Simulation summary

ZnCoNb [P6̄2m] / r2SCAN / resistivity–mean free path product along the worst axis 33.3 ×10⁻¹⁶ Ω m² / spin polarization of the current -13 %